Relaxed structures from a DFT study of a Ga vacancy near the interface of SiO2 on GaN(1-100)

They can include metastable forms and reference structures, such as a clean host or a free molecule. Learned potentials proposed many of the starting structures, and made any amorphous part.

A periodic cell (Ga79H4N80O70Si35, charge -1), relaxed in r2SCAN:
268
Lattice="12.7344 0 0 0 10.3688 0 -0.7418 0.9081 25.2844" pbc="T T T"
N 10.842 5.519 0.296
N 7.733 4.543 0.631
N 1.478 4.682 0.646
N 4.571 4.778 0.627
Ga 1.355 7.981 0.629
N 10.817 9.668 0.585
N 1.454 9.986 0.588
Ga 1.491 2.749 0.668
Ga 7.851 2.575 0.832
Ga 4.637 2.818 0.794
Ga 7.68 7.931 0.802
Ga 4.537 8.009 0.83
N 4.625 9.959 0.831
Ga 10.925 7.578 0.929
N 7.675 9.875 0.903
O 11.847 3.175 0.961
Ga 12.432 0.195 1.403
Ga 12.414 5.037 1.362
Ga 9.326 5.296 1.523
Ga 6.178 5.341 1.641
Ga 2.968 5.439 1.607
Ga 2.983 0.223 1.693
Ga 9.352 0.154 1.682
N 3.046 2.166 1.685
N 12.664 2.153 1.651
N 6.098 7.282 1.742
N 12.627 7.254 1.651
N 2.91 7.38 1.682
Ga 6.167 0.231 1.83
N 9.31 1.998 1.796
N 6.168 2.164 1.769
N 9.223 7.257 1.771
N 12.518 9.94 3.337
N 9.357 4.706 3.402
N 12.517 4.707 3.374
N 2.978 4.762 3.442
Ga 12.55 7.961 3.428
Ga 9.379 2.736 3.469
Ga 2.986 2.804 3.496
Ga 12.524 2.762 3.479
N 6.164 4.739 3.486
Ga 2.936 7.975 3.511
N 2.968 9.931 3.504
N 9.355 9.866 3.534
Ga 6.194 2.786 3.562
Ga 6.145 7.949 3.554
Ga 9.321 7.937 3.551
N 6.154 9.902 3.609
Ga 1.343 5.382 4.324
Ga 10.954 5.359 4.321
Ga 1.344 0.203 4.352
Ga 4.547 0.208 4.448
Ga 7.785 0.199 4.439
Ga 10.959 0.179 4.361
N 10.962 2.126 4.434
N 1.396 2.151 4.41
N 4.566 2.16 4.444
Ga 4.559 5.391 4.393
Ga 7.783 5.361 4.378
N 1.362 7.335 4.439
N 4.527 7.338 4.449
N 10.966 7.315 4.406
N 7.771 2.146 4.485
N 7.732 7.306 4.474
Ga 1.375 2.801 6.224
Ga 10.935 2.794 6.233
N 7.763 4.749 6.24
N 10.935 4.75 6.204
N 1.369 4.756 6.199
N 4.564 4.758 6.242
Ga 10.96 7.969 6.233
N 1.366 9.936 6.212
N 10.953 9.922 6.226
Ga 4.566 2.804 6.257
Ga 7.764 2.795 6.275
Ga 1.372 7.981 6.256
Ga 4.54 7.983 6.274
Ga 7.747 7.975 6.28
N 4.546 9.934 6.276
N 7.757 9.925 6.282
Ga 2.953 5.401 7.13
Ga 6.167 5.396 7.147
Ga 9.358 5.39 7.144
Ga 12.518 5.392 7.136
Ga -0.208 10.576 7.145
Ga 2.947 10.581 7.15
Ga 9.364 10.572 7.147
N -0.211 2.162 7.162
N 2.965 2.165 7.154
N 6.16 2.164 7.183
N 9.357 2.159 7.198
N -0.197 7.344 7.216
N 6.136 7.346 7.192
N 9.366 7.341 7.169
N 2.951 7.353 7.22
Ga 6.152 10.579 7.156
Ga -0.225 2.814 8.975
Ga 2.963 2.816 8.963
Ga 6.162 2.819 8.994
Ga 9.341 2.813 9.018
N -0.22 4.77 8.994
N 2.954 4.773 8.976
N 6.166 4.772 9
N 9.351 4.763 9.002
Ga 6.137 7.996 9.013
Ga 9.37 7.995 8.985
N -0.206 9.944 8.991
N 2.954 9.95 8.992
N 6.142 9.945 8.991
N 9.351 9.949 8.994
Ga -0.181 7.996 9.052
Ga 2.954 8.005 9.059
N 1.369 2.162 9.864
N 4.562 2.168 9.877
N 10.933 2.183 9.945
Ga 1.37 5.437 9.903
Ga 4.553 5.425 9.873
Ga 7.766 5.39 9.928
Ga 10.93 5.396 9.939
N 7.763 7.342 9.869
Ga 1.377 10.566 9.926
Ga 4.547 10.578 9.904
Ga 7.736 10.608 9.869
Ga 10.944 10.593 9.899
N 7.739 2.195 9.961
N 10.953 7.349 9.954
N 4.545 7.374 9.996
N 1.399 7.382 10.087
Ga 1.371 2.863 11.633
Ga 7.77 8.029 11.643
Ga 4.544 2.84 11.663
N 1.359 4.826 11.723
N 4.553 4.797 11.685
N 10.945 9.946 11.722
N 4.527 9.952 11.734
N 7.718 9.973 11.676
Ga 7.709 2.825 11.813
Ga 10.934 2.841 11.771
N 7.78 4.768 11.799
N 10.905 4.789 11.799
Ga 4.571 8.017 11.848
Ga 10.957 8 11.763
N 1.383 9.926 11.757
Ga 1.41 8.006 12.005
N 2.942 2.223 12.525
N -0.173 2.143 12.614
N 9.333 2.142 12.647
Ga 6.142 5.376 12.646
N 6.249 7.332 12.621
N 9.321 7.423 12.648
Ga 9.323 10.577 12.588
N 6.082 2.138 12.728
Ga -0.218 5.367 12.745
Ga 2.979 5.408 12.666
Ga -0.206 10.545 12.678
Ga 6.131 10.544 12.663
Ga 2.954 10.609 12.715
Ga 9.341 5.443 12.785
N -0.243 7.323 12.908
N 3.102 7.369 13.121
H 9.367 2.411 13.632
Si 0.02 2.761 14.241
Si 2.877 2.856 14.166
O 2.866 4.444 14.171
O 5.957 4.418 14.183
O 6.104 9.544 14.196
O 9.169 9.774 14.191
H 2.868 10.281 14.192
Si 5.737 2.843 14.323
O -0.19 4.345 14.254
Si 6.379 7.971 14.262
Si 9.225 8.178 14.254
O -0.236 9.631 14.266
Si 12.155 8.087 14.503
O 9.477 5.076 14.568
O 1.488 2.286 14.781
O 4.259 2.348 14.827
Si 3.636 7.505 14.893
O 7.837 7.602 14.898
O 10.615 7.756 14.944
O 5.213 7.101 14.97
O 11.601 1.964 15.056
O 6.667 2.191 15.437
O 0.193 7.419 15.749
O 3.686 8.949 15.689
O 2.856 6.48 15.864
Si 9.349 4.801 16.142
O 7.872 4.25 16.478
Si 11.361 2.395 16.592
O 10.382 3.648 16.616
Si 7.278 2.801 16.794
O 8.342 1.654 17.091
O 0.06 2.823 17.187
O 9.587 5.992 17.209
Si 3.896 9.223 17.29
Si 0.124 7.652 17.362
O 10.814 1.174 17.5
Si 2.792 6.471 17.494
O 0.446 9.226 17.555
O 2.817 10.377 17.662
O 1.246 6.635 17.95
O 3.605 7.783 17.985
O 5.29 9.669 18.014
O 6.317 2.996 18.057
O 11.484 7.394 18.146
Si 9.369 1.26 18.231
O 3.47 5.174 18.171
Si 1.448 10.079 18.481
Si 10.105 6.673 18.572
Si 0.442 2.612 18.741
O 8.928 10.22 18.795
O 0.79 1.064 19.02
O 1.683 3.533 19.035
O 8.949 7.683 19.065
Si 3.135 4.074 19.322
O 9.393 2.436 19.358
O 4.166 2.847 19.351
Si 5.749 2.6 19.506
Si 5.612 9.889 19.618
O 11.967 3.149 19.654
O 1.822 9.118 19.703
O 6.034 1.06 19.843
Si 8.539 9.044 19.806
O 10.402 5.75 19.886
O 6.932 9.037 20.066
Si 10.645 2.606 20.389
O 4.297 9.591 20.541
O 6.404 3.459 20.71
O 11.024 1.073 20.75
O 3.126 4.684 20.803
Si 2.9 8.787 20.844
O 3.31 7.242 20.853
O 8.15 5.388 21.136
O 9.463 9.279 21.132
Si 9.765 5.276 21.308
O 5.46 5.831 21.269
O 10.213 3.708 21.502
Si 6.693 4.806 21.549
Si 3.852 5.905 21.535
Si 10.779 10.116 21.63
O 12.037 9.08 21.709
O 2.031 9.06 22.174
O 10.296 6.161 22.609
Si 0.543 9.277 22.785
O 3.376 5.808 23.088
O 10.499 10.801 23.07
O 0.327 10.862 23.102
O 6.731 4.612 23.162
O 8.111 6.718 23.751
O 8.085 10.522 23.804
O 2.641 11.209 23.84
O 5.418 10.976 23.876
Si 9.694 6.86 23.973
O 5.55 6.726 24.073
O 0.367 8.412 24.138
O 9.903 8.54 24.137
Si 6.864 5.834 24.219
Si 9.606 10.202 24.23
Si 1.111 1.245 24.272
O 0.814 2.809 24.349
Si 3.976 6.574 24.378
Si 6.884 0.974 24.53
Si 4.046 1.238 24.505
O 4.132 2.835 24.525
O 3.428 8.06 24.541
O 7.177 2.53 24.552
H 6.896 8.512 24.612
H 0.751 5.922 24.964

A periodic cell (Ga79H4N80O70Si35, charge +1), relaxed in r2SCAN:
268
Lattice="12.7344 0 0 0 10.3688 0 -0.7418 0.9081 25.2844" pbc="T T T"
N 7.766 4.533 0.636
N 4.59 4.792 0.642
Ga 1.422 8.026 0.598
N 10.827 9.754 0.575
N 1.496 9.998 0.585
Ga 1.38 2.745 0.739
N 1.46 4.703 0.746
N 11.07 5.04 0.653
Ga 7.755 2.604 0.829
Ga 4.605 2.835 0.813
Ga 7.69 7.945 0.784
Ga 4.555 8.026 0.836
N 4.649 9.976 0.827
N 7.708 9.907 0.914
Ga 10.949 7.863 1.021
Ga 12.56 0.281 1.486
Ga 9.29 5.301 1.601
Ga 3.017 5.439 1.64
Ga 9.365 0.142 1.688
Ga 3.004 0.252 1.705
N 12.593 2.135 1.652
N 3.029 2.192 1.695
Ga -0.04 5.342 1.731
Ga 6.174 5.358 1.661
N 9.301 7.246 1.72
N 6.137 7.3 1.743
N 12.617 7.307 1.654
N 2.923 7.385 1.69
N 6.172 2.164 1.798
Ga 6.164 0.225 1.851
O 9.234 2.02 1.852
Ga 12.54 2.739 3.426
N 9.368 4.699 3.434
N 12.537 9.921 3.372
Ga 2.986 2.804 3.521
N 6.183 4.747 3.494
N 12.566 4.718 3.515
N 3.002 4.767 3.47
Ga 2.959 7.99 3.529
Ga 12.577 7.984 3.513
N 2.985 9.941 3.507
N 9.376 9.893 3.509
Ga 6.183 2.797 3.597
Ga 9.375 2.759 3.578
Ga 9.342 7.941 3.567
Ga 6.158 7.954 3.572
N 6.167 9.904 3.617
Ga 1.372 0.218 4.386
Ga 10.986 0.179 4.394
N 10.968 2.129 4.422
N 1.396 2.161 4.429
Ga 1.415 5.38 4.44
Ga 4.576 5.395 4.428
Ga 7.779 5.368 4.422
Ga 10.966 5.366 4.401
N 10.972 7.32 4.415
Ga 4.556 0.21 4.474
Ga 7.786 0.188 4.467
N 7.781 2.14 4.479
N 4.574 2.162 4.458
N 1.391 7.335 4.457
N 4.548 7.342 4.454
N 7.762 7.314 4.464
N 10.946 4.744 6.235
N 1.383 9.937 6.226
N 10.963 9.923 6.232
Ga 1.389 2.793 6.255
Ga 4.574 2.802 6.286
Ga 7.773 2.791 6.304
Ga 10.954 2.787 6.258
N 1.398 4.749 6.261
N 7.774 4.744 6.253
N 4.581 4.756 6.257
Ga 1.395 7.988 6.294
Ga 4.557 7.984 6.298
Ga 7.763 7.973 6.304
Ga 10.972 7.972 6.273
N 4.561 9.932 6.285
N 7.774 9.922 6.284
N -0.202 2.156 7.171
N 2.979 2.16 7.17
N 6.173 2.159 7.187
N 9.368 2.156 7.199
Ga -0.198 5.391 7.179
Ga 2.983 5.399 7.183
Ga 6.176 5.393 7.178
Ga 9.366 5.385 7.182
N -0.182 7.343 7.223
N 6.156 7.343 7.194
N 9.377 7.337 7.176
N 2.973 7.351 7.232
Ga -0.192 10.572 7.172
Ga 2.964 10.579 7.181
Ga 6.163 10.573 7.181
Ga 9.376 10.571 7.174
Ga -0.215 2.808 8.999
Ga 2.975 2.809 8.992
Ga 6.171 2.811 9.017
Ga 9.349 2.806 9.04
N -0.207 4.764 9.011
N 2.972 4.765 9.003
N 6.174 4.764 9.009
N 9.358 4.756 9.014
Ga 6.149 7.99 9.034
Ga 9.38 7.99 9.009
N -0.195 9.939 9.001
N 2.968 9.944 9.006
N 6.154 9.938 9
N 9.361 9.944 9
Ga -0.165 7.993 9.078
Ga 2.971 8.002 9.086
N 1.377 2.155 9.874
N 4.575 2.159 9.89
Ga 1.384 5.432 9.929
Ga 4.568 5.418 9.906
Ga 7.77 5.383 9.945
N 7.773 7.335 9.875
Ga 1.389 10.561 9.948
Ga 4.56 10.57 9.93
Ga 7.747 10.601 9.891
Ga 10.954 10.588 9.917
N 7.748 2.186 9.967
N 10.941 2.177 9.95
Ga 10.941 5.391 9.956
N 10.964 7.344 9.957
N 4.561 7.368 10.007
N 1.414 7.377 10.094
Ga 4.549 2.83 11.685
Ga 1.376 2.857 11.652
N 1.369 4.819 11.735
N 4.561 4.786 11.704
Ga 7.778 8.022 11.658
N 4.537 9.941 11.75
N 10.953 9.942 11.728
N 7.728 9.965 11.69
Ga 7.712 2.815 11.831
Ga 10.938 2.835 11.786
N 7.777 4.756 11.794
N 10.916 4.782 11.798
Ga 10.968 7.997 11.774
N 1.393 9.92 11.768
Ga 4.582 8.008 11.873
Ga 1.427 8.002 12.026
N 2.944 2.213 12.537
N -0.171 2.142 12.623
N 6.26 7.321 12.63
N 9.333 7.411 12.646
Ga 9.334 10.57 12.608
N 6.087 2.127 12.739
N 9.338 2.134 12.653
Ga 2.986 5.398 12.687
Ga 6.15 5.366 12.668
Ga -0.198 10.545 12.689
Ga 6.14 10.534 12.685
Ga 2.962 10.602 12.736
Ga -0.21 5.367 12.751
Ga 9.341 5.435 12.761
N -0.229 7.323 12.9
N 3.111 7.358 13.136
H 9.375 2.416 13.635
Si 2.872 2.845 14.183
O 2.863 4.433 14.187
O 5.96 4.404 14.197
O 6.119 9.531 14.211
O 9.19 9.754 14.203
H 2.873 10.264 14.21
Si 0.015 2.769 14.251
Si 5.733 2.831 14.337
O -0.18 4.356 14.259
Si 6.394 7.957 14.275
Si 9.242 8.159 14.26
O -0.239 9.634 14.27
O 9.416 4.972 14.51
Si 12.173 8.084 14.497
O 1.478 2.276 14.788
O 4.254 2.334 14.836
Si 3.65 7.487 14.915
O 7.854 7.58 14.897
O 10.638 7.723 14.929
O 5.228 7.085 14.978
O 11.567 2.011 15.06
O 6.655 2.168 15.45
O 0.24 7.425 15.726
O 3.698 8.932 15.704
O 2.883 6.459 15.892
Si 9.292 4.803 16.094
O 7.842 4.235 16.505
Si 11.344 2.462 16.593
O 10.366 3.72 16.649
Si 7.261 2.778 16.806
O 9.486 6.115 17.018
O 8.336 1.634 17.085
O 0.051 2.884 17.172
Si 0.143 7.645 17.337
Si 3.902 9.215 17.302
O 10.824 1.23 17.507
Si 2.799 6.465 17.52
O 0.454 9.216 17.566
O 2.83 10.377 17.671
O 1.246 6.627 17.955
O 3.593 7.787 18.016
O 5.302 9.647 18.026
O 6.312 2.955 18.082
O 11.47 7.374 18.059
Si 9.374 1.272 18.22
O 3.483 5.183 18.224
Si 10.06 6.686 18.399
Si 1.45 10.094 18.473
Si 0.431 2.636 18.718
O 8.98 10.226 18.807
O 0.778 1.086 18.98
O 1.657 3.564 19.046
O 8.987 7.69 19.067
O 4.122 2.8 19.328
Si 3.123 4.055 19.335
O 9.365 2.442 19.356
Si 5.701 2.556 19.507
O 11.958 3.166 19.643
O 10.282 5.583 19.58
Si 5.623 9.853 19.626
O 1.812 9.168 19.731
Si 8.567 9.05 19.798
O 6.005 1.029 19.881
O 6.967 9.031 20.074
Si 10.629 2.639 20.357
O 4.328 9.504 20.562
O 6.304 3.43 20.739
O 11.018 1.117 20.762
O 3.137 4.619 20.843
Si 2.894 8.771 20.839
O 3.207 7.198 20.857
Si 9.66 5.281 21.03
O 8.046 5.387 20.998
O 9.481 9.288 21.151
O 5.415 5.852 21.31
O 10.165 3.778 21.441
Si 6.629 4.797 21.51
Si 3.8 5.887 21.541
Si 10.805 10.14 21.599
O 12.065 9.113 21.709
O 10.174 6.409 22.147
O 2.066 9.079 22.198
Si 0.576 9.318 22.777
O 6.784 4.617 23.137
O 3.372 5.811 23.116
O 10.547 10.797 23.07
O 0.363 10.903 23.104
Si 9.699 6.995 23.556
O 2.678 0.917 23.84
O 8.163 6.711 23.814
O 8.107 10.539 23.793
O 5.47 11.043 23.885
O 5.58 6.719 24.104
O 0.366 8.457 24.138
Si 6.887 5.819 24.204
O 9.918 8.538 24.203
Si 9.628 10.246 24.208
Si 1.14 1.299 24.268
O 0.838 2.857 24.39
Si 3.992 6.584 24.379
Si 6.929 1.008 24.533
Si 4.082 1.282 24.509
O 7.347 2.545 24.62
O 4.233 2.874 24.56
O 3.465 8.076 24.552
H 6.921 8.551 24.589
N 10.707 6.204 24.779
H 0.628 5.971 25.077

A periodic cell (Ga79H4N80O70Si35, charge -1), relaxed in r2SCAN:
268
Lattice="12.7344 0 0 0 10.3688 0 -0.7418 0.9081 25.2844" pbc="T T T"
N 7.789 4.537 0.627
N 4.595 4.792 0.641
Ga 1.423 8.038 0.624
N 10.848 9.681 0.627
N 1.509 10.003 0.58
Ga 1.329 2.746 0.719
N 1.432 4.694 0.749
N 10.989 5.405 0.736
Ga 7.786 2.607 0.81
Ga 4.607 2.836 0.809
Ga 7.704 7.933 0.82
Ga 4.567 8.024 0.838
N 4.653 9.981 0.839
Ga 10.949 7.457 0.912
N 7.709 9.903 0.938
Ga 12.504 0.214 1.457
Ga 9.332 5.276 1.623
Ga 2.991 5.438 1.613
Ga 6.203 5.356 1.643
Ga 9.403 0.085 1.686
Ga 2.995 0.265 1.699
N 12.607 2.069 1.67
N 3.025 2.202 1.688
Ga 12.616 5.364 1.668
N -0.034 7.364 1.698
N 2.949 7.385 1.69
N 6.184 2.174 1.792
N 6.121 7.294 1.762
N 9.223 7.258 1.8
Ga 6.176 0.234 1.852
O 9.219 1.983 1.875
Ga 12.531 2.743 3.402
N 12.533 9.932 3.408
Ga 2.977 2.813 3.503
N 9.344 4.686 3.492
N 12.559 4.717 3.502
N 2.997 4.775 3.465
N 6.181 4.752 3.497
Ga 2.952 7.988 3.518
Ga 12.573 7.999 3.493
N 2.979 9.945 3.51
N 9.37 9.905 3.545
Ga 6.184 2.804 3.585
Ga 9.369 2.752 3.575
Ga 6.158 7.953 3.572
Ga 9.337 7.952 3.563
N 6.162 9.909 3.628
Ga 1.361 0.229 4.372
Ga 10.984 0.186 4.395
N 10.965 2.135 4.434
N 1.396 2.171 4.434
Ga 1.395 5.388 4.409
Ga 4.57 5.404 4.408
Ga 7.776 5.378 4.426
Ga 10.963 5.364 4.383
N 10.971 7.321 4.429
Ga 4.549 0.217 4.463
Ga 7.784 0.193 4.465
N 7.769 2.142 4.494
N 4.57 2.17 4.458
N 1.393 7.342 4.473
N 4.542 7.35 4.467
N 7.748 7.323 4.498
Ga 1.385 2.807 6.24
Ga 10.951 2.799 6.248
N 10.945 4.754 6.248
N 1.383 9.949 6.236
Ga 4.569 2.813 6.272
Ga 7.767 2.802 6.298
N 1.394 4.761 6.26
N 4.575 4.767 6.259
N 7.762 4.754 6.275
Ga 1.393 7.997 6.282
Ga 4.551 7.993 6.291
Ga 7.756 7.983 6.307
Ga 10.969 7.976 6.259
N 4.556 9.943 6.291
N 7.766 9.932 6.302
N 10.958 9.93 6.253
N -0.204 2.167 7.176
N 2.976 2.173 7.176
N 6.165 2.171 7.196
N 9.364 2.167 7.207
Ga -0.201 5.402 7.167
Ga 2.976 5.411 7.168
Ga 6.167 5.405 7.174
Ga 9.363 5.396 7.173
N 9.374 7.347 7.189
N -0.183 7.354 7.233
N 2.97 7.362 7.245
N 6.145 7.354 7.212
Ga -0.194 10.582 7.165
Ga 2.959 10.591 7.173
Ga 6.157 10.585 7.176
Ga 9.372 10.582 7.17
Ga -0.218 2.822 8.989
Ga 2.972 2.823 8.984
Ga 6.166 2.825 9.012
Ga 9.345 2.82 9.033
N -0.209 4.777 9.015
N 2.969 4.779 9.005
N 6.167 4.777 9.019
N 9.354 4.769 9.022
Ga 6.143 8.005 9.033
Ga 9.376 8.004 9.004
N -0.197 9.953 9.009
N 2.966 9.958 9.013
N 6.148 9.953 9.01
N 9.355 9.957 9.012
Ga -0.17 8.006 9.068
Ga 2.967 8.015 9.08
N 1.375 2.17 9.877
N 4.571 2.174 9.898
Ga 1.38 5.445 9.921
Ga 4.562 5.432 9.902
Ga 7.765 5.396 9.94
Ga 10.939 5.405 9.948
N 7.769 7.349 9.883
Ga 1.386 10.576 9.943
Ga 4.556 10.585 9.928
Ga 7.742 10.616 9.889
Ga 10.95 10.602 9.913
N 7.743 2.2 9.975
N 10.938 2.19 9.954
N 4.555 7.381 10.018
N 10.962 7.358 9.963
N 1.41 7.391 10.1
Ga 1.373 2.872 11.646
Ga 4.548 2.844 11.685
N 1.366 4.833 11.735
N 4.558 4.8 11.709
Ga 7.775 8.037 11.657
N 7.723 9.98 11.695
N 10.95 9.957 11.733
Ga 7.71 2.83 11.829
Ga 10.935 2.849 11.779
N 7.773 4.771 11.799
N 10.914 4.796 11.799
Ga 10.964 8.011 11.77
N 1.39 9.935 11.771
N 4.534 9.957 11.756
Ga 4.579 8.022 11.87
Ga 1.421 8.015 12.015
N 2.941 2.227 12.538
N -0.174 2.157 12.624
N 6.257 7.336 12.635
N 9.33 7.426 12.65
Ga 9.331 10.586 12.607
N 9.336 2.149 12.656
Ga -0.213 5.381 12.746
Ga 2.982 5.412 12.682
Ga 6.147 5.379 12.668
Ga 6.137 10.548 12.686
Ga -0.201 10.559 12.688
Ga 2.958 10.616 12.735
N 6.085 2.142 12.751
Ga 9.339 5.447 12.759
N -0.231 7.336 12.901
N 3.11 7.369 13.137
H 9.375 2.433 13.637
Si 0.011 2.784 14.249
Si 2.867 2.859 14.179
O 2.858 4.447 14.184
O 5.957 4.419 14.202
O 6.117 9.545 14.217
O 9.186 9.77 14.205
H 2.871 10.286 14.212
Si 5.729 2.846 14.347
O -0.182 4.37 14.259
Si 6.391 7.971 14.276
Si 9.24 8.174 14.26
O -0.237 9.646 14.272
O 9.426 4.975 14.507
Si 12.173 8.096 14.495
O 1.474 2.291 14.788
O 4.247 2.351 14.84
Si 3.646 7.492 14.91
O 7.852 7.596 14.899
O 10.637 7.742 14.929
O 5.228 7.097 14.982
O 11.567 2.021 15.058
O 6.634 2.186 15.475
O 0.238 7.428 15.721
O 3.688 8.935 15.698
O 2.882 6.457 15.882
Si 9.304 4.807 16.093
O 7.851 4.242 16.495
Si 11.346 2.456 16.598
O 10.376 3.722 16.647
Si 7.268 2.791 16.823
O 9.499 6.125 17.001
O 8.346 1.646 17.078
O 0.057 2.863 17.176
Si 0.14 7.64 17.336
Si 3.904 9.208 17.298
O 10.821 1.213 17.489
Si 2.8 6.455 17.512
O 0.455 9.211 17.561
O 2.83 10.367 17.667
O 1.247 6.621 17.943
O 3.603 7.773 18.001
O 5.308 9.636 18.008
O 6.341 2.984 18.112
O 11.473 7.362 18.056
Si 9.374 1.247 18.216
O 3.473 5.166 18.206
Si 10.063 6.663 18.407
Si 1.455 10.076 18.478
Si 0.43 2.619 18.729
O 8.964 10.186 18.75
O 0.789 1.07 18.984
O 1.659 3.549 19.049
O 8.994 7.67 19.067
O 4.129 2.795 19.309
Si 3.125 4.047 19.336
O 9.37 2.394 19.364
Si 5.707 2.557 19.525
O 10.278 5.532 19.545
O 11.948 3.137 19.633
Si 5.634 9.841 19.614
O 1.827 9.131 19.712
O 6.011 1.02 19.85
Si 8.582 9.036 19.796
O 6.974 9.02 20.053
Si 10.627 2.612 20.38
O 4.33 9.503 20.536
O 11.033 1.104 20.799
O 6.277 3.399 20.781
O 3.143 4.622 20.834
O 3.237 7.19 20.846
Si 2.903 8.758 20.841
O 8.045 5.325 20.924
Si 9.666 5.272 21.027
O 9.491 9.31 21.122
O 5.43 5.829 21.296
O 10.162 3.759 21.43
Si 6.652 4.78 21.526
Si 3.823 5.88 21.549
Si 10.808 10.127 21.648
O 12.082 9.111 21.714
O 10.159 6.425 22.064
O 2.074 9.082 22.182
Si 0.587 9.319 22.792
O 6.829 4.623 23.137
O 3.386 5.814 23.112
O 10.541 10.755 23.113
O 0.385 10.91 23.094
Si 9.805 6.804 23.617
O 8.171 6.783 23.713
O 2.698 0.902 23.837
O 8.132 10.497 23.843
O 5.485 11.027 23.898
O 5.602 6.688 24.09
O 0.422 8.466 24.15
Si 6.965 5.856 24.189
O 9.941 8.491 24.218
Si 1.159 1.295 24.273
Si 9.656 10.159 24.279
O 0.879 2.856 24.383
Si 4.023 6.577 24.384
Si 4.098 1.272 24.519
O 3.505 8.075 24.544
Si 6.953 0.979 24.554
O 7.338 2.525 24.612
O 4.236 2.866 24.558
H 6.87 8.538 24.627
N 10.612 5.82 24.665
H 0.549 5.933 25.073
